Formula & Symmetry & Case & Method & Result \\
\hline
CrB-type HfPt & - & - & r2SCAN+rVV10 & total magnetic moment per atom 0.0 Bohr magnetons per atom \\
Cu₅Au₄ & I4/mmm & (110) face & r2SCAN meta-GGA & surface energy per unit area 1.1 J/m^2 \\
LaBi3Te6 & R3m & - & HSE06 hybrid DFT & volume per atom 37 Å³/atom \\
La27RuIr17 & P1 & - & r2SCAN meta-GGA & formation enthalpy -0.7 eV/atom \\